| Formula | Symmetry | System | Functional | Remark | Result |
|---|---|---|---|---|---|
| AlGaPbBr6 | R3 | +1% uniaxial strain along [11-20] | SevenNet-0+D3(BJ) (machine-learned potential) | - | elastic strain energy -0.085 meV atom⁻¹; uniaxial normal stress (compression negative) -0.021 GPa |
| Rb2PbBr2I2 | I4/mmm | - | hybrid DFT (HSE06) | - | calculated Eg 2.75 eV |
| HfNb6P4 | P-6m2 | - | DFT (PBEsol) | - | formation energy -0.89 eV atom⁻¹ |
| TiFeNi2 | I4/mmm | - | PET-OMat-S (machine-learned potential) | without LO-TO splitting | highest Γ-point phonon frequency 268 cm^-1 |